Computed values

compound	case	method	remark	result
S-decorated O vacancy near the interface of amorphous SiO2 on amorphous InGaZnO4	0.3 Å deep in a-SiO2, measured from interface 1	DFT-r2SCAN	one site in one model; not checked against measurements	binding energy (positive if bound) relative to a free S atom (charge +1 before and after) 3.18 eV; binding energy (positive if bound) relative to a free S atom (charge 0 before and after) 4.37 eV
oxygen-vacancy–sulfur complex near the interface of amorphous-SiO2-capped monolayer MoS2	1.8 Å deep in a-SiO2, measured from interface 1	r2SCAN+rVV10	one site in one model; includes a wider rearrangement of the stack; not checked against measurements	binding energy (positive if bound) relative to a free S atom (Fermi level at the VBM of monolayer MoS2) 5.23 eV